First-principles data

Task: estimate the HSE06 result for monoclinic Sc₂InN (C2/m).
Answer: density of states within about 0.4 eV of the Fermi level 0.394 states/eV per atom

Q: What does HSE06 give for monoclinic Ti₄Co₇Ni (P2/m) (pressurized to 20 GPa)?
A: The density of states within about 0.4 eV of the Fermi level is 0.832 states/eV per atom.